Computed values

r2SCAN predicts that Ge1 Sn4 Te5 (C2/m) has a lattice parameter along the a axis of 7.699 Å, a b of 4.445 Å and a lattice constant c of 18.37 Å.
In experiments on O2 Si1 (I-42d), a = 5.07, c = 7.17 Å (β-cristobalite). r2SCAN predicts that O2 Si1 (I-42d) has a lattice parameter along the a axis of 4.947 Å and a lattice constant c of 7.314 Å.
r2SCAN+D3(BJ) predicts that indium replacing tin in Hf2 Se8 Sn1 Zr1 (P3m1) (1 out of 4) has a lattice parameter along the a axis of 3.777 Å, a lattice constant c of 24.83 Å, a mean dopant-site bond length (CN = 6) of 2.733 Å and a relative change in volume per atom of -0.238 %.
r2SCAN predicts that magnesium replacing zinc in V7 Zn1 (R-3m) (1 out of 4) has a lattice parameter along the a axis of 8.571 Å, a lattice constant c of 10.15 Å, a mean dopant-site bond length (CN = 14) of 2.821 Å and a relative change in volume per atom of 1.128 %.